a-InGaZnO (In:Ga:Zn = 1:4:1), O atom (bonded to 3 Ga; 3.94 Å from the defect) at interstitial H (charge +1; as a hydroxyl; nearest metals Zn at 2.4 Å, Ga at 2.6 Å, In at 2.7 Å, Ga at 2.9 Å and Ga at 3.3 Å) | r2SCAN (remark: such values missed their lab check; a learned potential made the glass) | nuclear quadrupole coupling constant C_Q of ¹⁷O: 4.87 MHz | asymmetry parameter η of the electric field gradient tensor: 0.21
a-In-Zn-O (cation ratio In:Zn = 1:2), O atom (bonded to 4 Zn; 2.91 Å from the defect) at interstitial H (charge +1; as a hydroxyl; nearest metals Zn at 2.5 Å, Zn at 2.6 Å, Zn at 2.6 Å, Zn at 2.7 Å and Zn at 2.9 Å) | HSE06 on r2SCAN geometries (remark: such values missed their lab check; a learned potential made the glass) | nuclear quadrupole coupling constant C_Q of ¹⁷O: -3.76 MHz
a-In-Zn-O (cation ratio In:Zn = 5:1), O atom (bonded to 4 In; 2.62 Å from the defect) at an O vacancy holding two H (charge 0; as two H on metals; the missing O was bonded to 2 In and 1 Zn; nearest metals Zn at 1.9 Å, In at 2.2 Å, In at 2.4 Å, Zn at 3.2 Å and In at 3.4 Å) | LAK on r2SCAN geometries (remark: such values missed their lab check; a learned potential made the glass; the structure isn't a minimum in HSE06) | nuclear quadrupole coupling constant C_Q of ¹⁷O: 3.00 MHz
a-In-Ga-O (cation ratio In:Ga = 1:2), O atom (bonded to 1 In and 2 Ga; 2.64 Å from the defect) at an O vacancy holding two H (charge +2; as one H on metal and a hydroxyl; the missing O was bonded to 2 In and 1 Ga; nearest metals Ga at 1.9 Å, In at 2.7 Å, Ga at 3.0 Å, Ga at 3.2 Å and In at 3.4 Å) | r2SCAN (remark: such values missed their lab check; a learned potential made the glass) | nuclear quadrupole coupling constant C_Q of ¹⁷O: 5.61 MHz | asymmetry parameter η of the electric field gradient tensor: 0.69
a-Ga-Zn-O (cation ratio Ga:Zn = 1:1), O atom (bonded to 2 Ga and 1 Zn; 3.61 Å from the defect) at interstitial H (charge -1; as H on metal; nearest metals Zn at 1.6 Å, Zn at 1.8 Å, Ga at 2.8 Å, Zn at 2.9 Å and Zn at 2.9 Å) | LAK on r2SCAN geometries (remark: such values missed their lab check; a learned potential made the glass; usually not the lowest form at this charge) | nuclear quadrupole coupling constant C_Q of ¹⁷O: 3.77 MHz
amorphous In-Ga-Zn oxide (In:Ga:Zn = 2:1:3), O atom (bonded to 1 In and 4 Zn; to 1 In and 3 Zn without the defect; 3.33 Å from the defect) at interstitial H (charge -1; as a hydroxyl; nearest metals In at 2.3 Å, In at 2.5 Å, Zn at 2.5 Å, Zn at 2.6 Å and Zn at 2.7 Å) | LAK on r2SCAN geometries (remark: such values missed their lab check; a learned potential made the glass; metals trap two of the electrons, and in HSE06 such forms are almost never as stable as charge +1) | nuclear quadrupole coupling constant C_Q of ¹⁷O: -1.99 MHz
amorphous In-Zn oxide (In:Zn = 2:1), O atom (bonded to 4 In; 2.76 Å from the defect) at an O vacancy with one H 2.7 Å away (charge -1; as H on metal; the missing O was bonded to 3 In and 1 Zn; the metals nearest to the vacant site are In at 1.5 Å, In at 2.1 Å, Zn at 2.2 Å, In at 2.4 Å and In at 3.7 Å) | r2SCAN (remark: such values missed their lab check; a learned potential made the glass; it may ionize in a larger cell; metals trap two of the electrons, and in HSE06 such forms are almost never as stable as charge +1) | nuclear quadrupole coupling constant C_Q of ¹⁷O: 1.93 MHz | asymmetry parameter η of the electric field gradient tensor: 0.76
a-In-Ga-O (cation ratio In:Ga = 3:1), O atom (bonded to 3 In at 2.12 to 2.19 Å), non-defective cell, melt-quench realization 5 | LAK on r2SCAN geometries (remark: such values missed their lab check; a learned potential made the glass) | nuclear quadrupole coupling constant C_Q of ¹⁷O: 2.82 MHz
a-In-Ga-O (cation ratio In:Ga = 2:1), O atom (bonded to 4 In; to 3 In without the defect; 2.53 Å from the defect) at an O vacancy (charge +2; the missing O was bonded to 2 In and 1 Ga; nearest metals Ga at 1.9 Å, In at 2.5 Å, In at 2.8 Å, In at 3.2 Å and In at 3.6 Å) | HSE06 on r2SCAN geometries (remark: such values missed their lab check; a learned potential made the glass; includes a lasting rearrangement of the glass; the sign means little, as η is near 1) | nuclear quadrupole coupling constant C_Q of ¹⁷O: -2.75 MHz
In₂O₃ in the amorphous phase, O atom (bonded to 3 In; 3.33 Å from the defect) at interstitial H (charge +1; as a hydroxyl; nearest metals In at 2.4 Å, In at 2.7 Å, In at 2.7 Å, In at 2.8 Å and In at 2.8 Å) | r2SCAN (remark: such values missed their lab check; a learned potential made the glass) | nuclear quadrupole coupling constant C_Q of ¹⁷O: 4.51 MHz | asymmetry parameter η of the electric field gradient tensor: 0.71
a-InGaZnO (In:Ga:Zn = 1:2:1), O atom (bonded to 1 In and 2 Ga at 1.88 to 2.15 Å), non-defective cell, melt-quench realization 7 | r2SCAN with semicore states (remark: such values missed their lab check; a learned potential made the glass; the sign means little, as η is near 1) | nuclear quadrupole coupling constant C_Q of ¹⁷O: 3.70 MHz
a-InGaZnO (In:Ga:Zn = 3:1:2), O atom (bonded to 3 In and 1 Zn; 2.94 Å from the defect) at an O vacancy (charge 0; the missing O was bonded to 3 In and 1 Ga; nearest metals In at 1.5 Å, Ga at 1.8 Å, In at 2.3 Å, In at 2.4 Å and Zn at 3.0 Å) | LAK on r2SCAN geometries (remark: such values missed their lab check; a learned potential made the glass; it may ionize in a larger cell; the sign means little, as η is near 1) | nuclear quadrupole coupling constant C_Q of ¹⁷O: -2.24 MHz